Computed values

a mean-field microkinetic model on r2SCAN+rVV10//rev-vdW-DF2 (worse than guessing on published processes) run on plasma-free (thermal) ALD of Mo on Mo(110) (dosing order: CpMo(NO)(CO)2, O2, NH3), doses: 10 Pa for 2 s then 100 Pa for 10 s then 100 Pa for 10 s, with 5 s purges (remark: this model missed its lab check; the model has no sink for the precursor's carbon, so any that stays limits growth; saturation is unsure, as dense layers rebuild the surface; self-limited growth, with solid MoO2 favoured) finished: net Mo GPC at 400 °C = 0.80 atoms/nm²